Computed values

According to r²SCAN+rVV10, wurtzite BeO with Mg on 8.33% of the cation sites (stress-free, one quasi-random Be44Mg4O48 cell, lowest unconstrained path found for polarization reversal in 48 formula units) (remark: not checked against measurements) has a polarisation switching barrier of 46.4 meV per formula unit.
At the DFT-LDA level, polar orthorhombic (Pca21) ZrO2 with La on 6.25% of the cation sites and compensating vacancies on 1.56% of the O sites ((001) film at -2% biaxial strain, one quasi-random Zr30La2O63 cell, lowest unconstrained path found for polarization reversal in 32 formula units) (remark: not checked against measurements) shows a polarisation switching barrier of 27.4 meV per formula unit.
According to r²SCAN+rVV10, Pca2₁ ZrO$_{2}$ with Mg on 3.12% and W on 3.12% of the cation sites (zero stress, single Zr$_{30}$MgWO$_{64}$ SQS, lowest-energy unconstrained switching path found, 32 f.u. reversed) (remark: not checked against measurements) has a polarisation switching barrier of 22.2 meV per formula unit.
At the DFT (PBEsol) level, Ca-substituted polar orthorhombic HfO$_{2}$ with Ca on 6.25% of cation sites and 3.12% of the O sites vacant to compensate it ((001) film, +2% biaxial strain, Hf$_{30}$Ca$_{2}$O$_{62}$ SQS cell, homogeneous polarization switching via the tetragonal phase) (remark: not checked against measurements) shows a polarisation switching barrier of 49.1 meV per formula unit, an E$_{reversed}$ − E$_{initial}$ (dopants fixed in place) of 29.9 meV per formula unit and a half the switched polarization along c of 38.7 μC/cm².
According to r2SCAN meta-GGA, Be-substituted polar orthorhombic Hf$_{0.5}$Zr$_{0.5}$O$_{2}$ with Be on 3.12% of cation sites and 1.56% of the O sites vacant to compensate it ((111) epitaxial film, biaxial strain of +2%, alloy modelled by one Zr$_{16}$Hf$_{15}$BeO$_{63}$ SQS, spatially uniform switching where the spacer layers turn polar and the polar layers turn into spacers) (remark: not checked against measurements; another path to the same state is lower) has a polarisation switching barrier of 48.0 meV per formula unit.
According to r2SCAN meta-GGA, Pca2₁ Hf$_{0.5}$Zr$_{0.5}$O$_{2}$ with Si on 3.12% and Ce on 3.12% of the cation sites (zero stress, single Hf$_{15}$Zr$_{15}$SiCeO$_{64}$ SQS, lowest-energy unconstrained switching path found, 32 f.u. reversed) (remark: not checked against measurements) has a polarisation switching barrier of 13.0 meV per formula unit.
At the r²SCAN+rVV10 level, wurtzite AlN co-doped with Zn (8.33% of cation sites) and Zr (8.33% of cation sites) (ε = -3% (biaxial), (0001) film, Al$_{40}$Zn$_{4}$Zr$_{4}$N$_{48}$ SQS supercell, collective wurtzite-to-wurtzite inversion via the layered-hexagonal geometry) (remark: not checked against measurements) shows a polarisation switching barrier of 584.9 meV per formula unit, an E$_{reversed}$ − E$_{initial}$ (dopants fixed in place) of 5.3 meV per formula unit and a half the switched polarization along c of 141.5 μC/cm².
At the r²SCAN+rVV10 level, wurtzite AlN co-doped with Mg (8.33% of cation sites) and Zr (8.33% of cation sites) ((0001) film, -2% biaxial strain, one Al$_{40}$Mg$_{4}$Zr$_{4}$N$_{48}$ SQS, lowest-barrier unconstrained switching path found, 48 f.u.) (remark: not checked against measurements) shows a polarisation switching barrier of 89.7 meV per formula unit.